Simulation summary

HSE06@PBE gives K4NaCl5 (I4/m) a computed widest band gap in the vicinity of the Fermi level of 6.490 eV and a computed occupied-unoccupied gap of 6.490 eV.
PET-OMat-S (machine-learned potential) predicts that the (11-20) surface of Be2YTaSi2 (P-3m1) (7.4 Å film) has a γ_surf of 1.55 J m⁻².
DFT (PBEsol) gives the (101) surface of ordered Na2S0.5Se0.5 (P4/mmm) (film thickness 15.3 Å) a conduction band minimum below the vacuum level of 1.83 eV.
MS2 gives LaIrGe3 (I4mm) a density of states N(E) averaged over approximately E_F ± 0.4 eV of 0.306 states/eV per atom.